## clean Cu(111) vs. amorphous SiO2 with 4.1 OH/nm², initial uptake of HfCl4 after the inhibitor pivalic acid (100 Pa; a layer with a one-molecule gap in each cell wherever it stays), P_prec = 10 Pa
transition-state theory on rev-vdW-DF2//r2SCAN+rVV10 (no better than guessing on published processes) results
remark: this method missed its lab check on sticking probabilities; first steps on ideal surfaces, not a film's selectivity; one patch of a glass that a learned potential made; the slab has a lower form; this approach missed its lab check on selectivity; uptake on Cu(111) is rough; uptake on SiO2 may be too low
log10 of the uptake rate on Cu(111) over that on SiO2 (150 °C): 0.1